Simulation summary

Calculations on orthorhombic CsPtSn2 (Cmcm, #63) with r2SCAN yield a unscreened plasma energy of free electrons of 3.27 eV, a least unscreened plasma energy over polarisations of 1.55 eV, a lowest plasmon of 9.40 eV, a sunlight absorbed by an opaque piece of 55 %, a daylight through a 10 nm film of 43 % and a width of hyperbolic range of 0.00 eV.
With r2SCAN, we obtain for orthorhombic La2Ga4Al3 (Cmce, #64) a unscreened plasma energy of free electrons of 3.53 eV, a least unscreened plasma energy over polarisations of 2.95 eV, a lowest plasmon of 13.62 eV, a plasmonic quality −ε1/ε2 at 633 nm of 0.23, a sunlight absorbed by an opaque piece of 34 % and a daylight through a 10 nm film of 14 %.
Calculations on Ca2Pd4Ga3Si (P-4m2) with r2SCAN yield a unscreened plasma energy of free electrons of 4.59 eV, a least unscreened plasma energy over polarisations of 3.86 eV, a lowest plasmon of 12.94 eV, a plasmonic quality −ε1/ε2 at 633 nm of 1.1, a sunlight absorbed by an opaque piece of 29 % and a daylight through a 10 nm film of 35 %.
With r2SCAN, we obtain for tetragonal Ba2CuAu4Ga3 (P-4m2, #115) a unscreened plasma energy of free electrons of 4.46 eV, a least unscreened plasma energy over polarisations of 3.68 eV, a lowest plasmon of 10.03 eV, a plasmonic quality −ε1/ε2 at 633 nm of 0.48, a sunlight absorbed by an opaque piece of 35 % and a daylight through a 10 nm film of 28 %.
With r2SCAN, we obtain for orthorhombic ScTi3 (Pmmn, #59) a unscreened plasma energy of free electrons of 2.61 eV, a least unscreened plasma energy over polarisations of 2.39 eV, a lowest plasmon of 8.73 eV, a plasmonic quality −ε1/ε2 at 633 nm of 0.04, a sunlight absorbed by an opaque piece of 42 % and a daylight through a 10 nm film of 18 %.
Calculations on orthorhombic Ti3Ni2Si3 (Cmcm, #63) with r2SCAN yield a unscreened plasma energy of free electrons of 2.96 eV, a least unscreened plasma energy over polarisations of 2.54 eV, a lowest plasmon of 18.98 eV, a sunlight absorbed by an opaque piece of 47 %, a daylight through a 10 nm film of 24 % and a width of hyperbolic range of 0.00 eV.
With r2SCAN, we obtain for hexagonal MgNi3B2 (P6422, #181) a unscreened plasma energy of free electrons of 1.87 eV, a least unscreened plasma energy over polarisations of 1.65 eV, a lowest plasmon of 20.32 eV, a plasmonic quality −ε1/ε2 at 633 nm of 0.27, a sunlight absorbed by an opaque piece of 44 % and a daylight through a 10 nm film of 30 %.
Calculations on orthorhombic Sr2AuSi (Amm2, #38) with r2SCAN yield a unscreened plasma energy of free electrons of 2.82 eV, a least unscreened plasma energy over polarisations of 1.73 eV, a lowest plasmon of 10.71 eV, a sunlight absorbed by an opaque piece of 56 %, a daylight through a 10 nm film of 40 % and a width of hyperbolic range of 0.00 eV.
With r2SCAN, we obtain for cubic BaSr3Ag (Pm-3m, #221) a unscreened plasma energy of free electrons of 2.57 eV, a lowest plasmon of 4.17 eV, a width of clear window above plasmon of 0.00 eV, a plasmonic quality −ε1/ε2 at 633 nm of 0.60, a sunlight absorbed by an opaque piece of 40 % and a daylight through a 10 nm film of 52 %.
With r2SCAN, we obtain for tetragonal Ti2WPd (P4/mmm, #123) a unscreened plasma energy of free electrons of 4.64 eV, a least unscreened plasma energy over polarisations of 3.53 eV, a lowest plasmon of 12.72 eV, a plasmonic quality −ε1/ε2 at 633 nm of 0.11, a sunlight absorbed by an opaque piece of 38 % and a daylight through a 10 nm film of 15 %.
Calculations on tetragonal Mg5AlSn4 (P4/mmm, #123) with r2SCAN yield a unscreened plasma energy of free electrons of 8.85 eV, a least unscreened plasma energy over polarisations of 6.25 eV, a lowest plasmon of 12.94 eV, a plasmonic quality −ε1/ε2 at 633 nm of 0.40, a sunlight absorbed by an opaque piece of 18 % and a daylight through a 10 nm film of 13 %.
With r2SCAN, we obtain for tetragonal La2PdAu3Al4 (P-4m2, #115) a unscreened plasma energy of free electrons of 4.21 eV, a least unscreened plasma energy over polarisations of 2.45 eV, a lowest plasmon of 12.35 eV, a plasmonic quality −ε1/ε2 at 633 nm of 0.36, a sunlight absorbed by an opaque piece of 38 % and a daylight through a 10 nm film of 32 %.
With r2SCAN+rVV10, we obtain for Y6SnP2Te3 (C2/m) a unscreened plasma energy of free electrons of 3.26 eV, a least unscreened plasma energy over polarisations of 2.46 eV, a lowest plasmon of 15.84 eV, a sunlight absorbed by an opaque piece of 63 %, a daylight through a 10 nm film of 49 % and a width of hyperbolic range of 0.06 eV.
With r2SCAN, we obtain for Zr2Pd2Zn (P4/mbm) a unscreened plasma energy of free electrons of 3.72 eV, a least unscreened plasma energy over polarisations of 3.24 eV, a lowest plasmon of 13.17 eV, a sunlight absorbed by an opaque piece of 41 %, a daylight through a 10 nm film of 21 % and a width of hyperbolic range of 0.00 eV.
With r2SCAN, we obtain for tetragonal Y5CS4 (I4/mmm, #139) a unscreened plasma energy of free electrons of 4.47 eV, a least unscreened plasma energy over polarisations of 3.13 eV, a lowest plasmon of 17.49 eV, a sunlight absorbed by an opaque piece of 48 %, a daylight through a 10 nm film of 62 % and a width of hyperbolic range of 0.22 eV.
With r2SCAN, we obtain for tetragonal Mn4CoRu3 (P4/mmm, #123) a unscreened plasma energy of free electrons of 4.29 eV, a least unscreened plasma energy over polarisations of 3.76 eV, a lowest plasmon of 9.77 eV, a sunlight absorbed by an opaque piece of 38 %, a daylight through a 10 nm film of 17 % and a width of hyperbolic range of 0.00 eV.
Calculations on Ba2IrZn2 (C2/m) with r2SCAN yield a unscreened plasma energy of free electrons of 2.49 eV, a least unscreened plasma energy over polarisations of 2.24 eV, a lowest plasmon of 10.55 eV, a sunlight absorbed by an opaque piece of 49 %, a daylight through a 10 nm film of 30 % and a width of hyperbolic range of 0.00 eV.
Calculations on La2Rh4Ge3 (Cmce) with r2SCAN yield a unscreened plasma energy of free electrons of 2.55 eV, a least unscreened plasma energy over polarisations of 2.11 eV, a lowest plasmon of 14.25 eV, a sunlight absorbed by an opaque piece of 45 %, a daylight through a 10 nm film of 22 % and a width of hyperbolic range of 0.00 eV.
With r2SCAN, we obtain for monoclinic Pt7Cu3 (C2/m, #12) a unscreened plasma energy of free electrons of 4.66 eV, a least unscreened plasma energy over polarisations of 3.68 eV, a plasmonic quality −ε1/ε2 at 633 nm of 0.83, a sunlight absorbed by an opaque piece of 24 %, a daylight through a 10 nm film of 19 % and a width of hyperbolic range of 0.00 eV.
Calculations on SrLa2Au (P4mm) with r2SCAN yield a unscreened plasma energy of free electrons of 2.99 eV, a least unscreened plasma energy over polarisations of 2.35 eV, a lowest plasmon of 9.82 eV, a plasmonic quality −ε1/ε2 at 633 nm of 0.58, a sunlight absorbed by an opaque piece of 38 % and a daylight through a 10 nm film of 31 %.
With r2SCAN, we obtain for tetragonal CaPt2ZnGa (I-4m2, #119) a unscreened plasma energy of free electrons of 5.99 eV, a lowest plasmon of 11.80 eV, a plasmonic quality −ε1/ε2 at 633 nm of 0.45, a sunlight absorbed by an opaque piece of 35 %, a daylight through a 10 nm film of 34 % and a width of hyperbolic range of 0.00 eV.
With r2SCAN+rVV10, we obtain for monoclinic Ba2PtP2 (C2/m, #12) a unscreened plasma energy of free electrons of 2.30 eV, a least unscreened plasma energy over polarisations of 0.88 eV, a lowest plasmon of 11.67 eV, a sunlight absorbed by an opaque piece of 61 %, a daylight through a 10 nm film of 47 % and a width of hyperbolic range of 0.12 eV.
Calculations on tetragonal Hf4IrAu (P4/mmm, #123) with r2SCAN yield a unscreened plasma energy of free electrons of 3.72 eV, a least unscreened plasma energy over polarisations of 2.52 eV, a lowest plasmon of 13.83 eV, a sunlight absorbed by an opaque piece of 43 %, a daylight through a 10 nm film of 23 % and a width of hyperbolic range of 0.00 eV.
Calculations on orthorhombic cobalt digermanide (Pnnm, #58) with r2SCAN yield a unscreened plasma energy of free electrons of 4.68 eV, a least unscreened plasma energy over polarisations of 3.60 eV, a lowest plasmon of 18.05 eV, a sunlight absorbed by an opaque piece of 48 %, a daylight through a 10 nm film of 20 % and a width of hyperbolic range of 0.00 eV.